First-principles data

the gas-phase dissociation Co(SiCl3)(CO)3⁻ → Co(CO)3 + SiCl3⁻ / ωB97M-V//ωB97X-D3(BJ) (remark: not checked against measurements; the double hybrid and the other functionals disagree) / dissociation energy at 0 K 2.03 eV
amorphous InGaZnO4 of low density (5.53 g/cm³), O atom (bonded to 2 In and 2 Zn; 3.93 Å from the defect) at interstitial H (charge +1; as a hydroxyl; nearest metals Zn at 2.5 Å, In at 2.6 Å, In at 2.6 Å, In at 2.7 Å and Ga at 2.9 Å) / DFT (r2SCAN) (remark: not checked against measurements; a learned potential made the glass; without the cell's charged background, about 0.2 eV higher per unit of positive charge; with the core hole its sign may differ) / ΔEB(O 1s, initial state) with respect to the pristine-film O average 0.39 eV / change in the atom's initial-state O 1s binding energy on introducing the defect 0.06 eV